Simulation summary

BaCuSn (No. 187), Co at the Cu position (Co_Cu), 1 out of 8
functional: LDA
density of states within about 0.4 eV of the Fermi energy: 0.766 states/eV per atom
spin polarization around the Fermi energy: -5.93 %
total spin magnetic moment of the cell: 2.003 μB
maximum local spin moment: 1.166 μB

Ta3TiVC5 (No. 160), neutral vanadium-on-Ti antisite defect, 40-atom simulation cell
functional: HSE06
density of states within about 0.4 eV of the Fermi energy: 0.269 states/eV per atom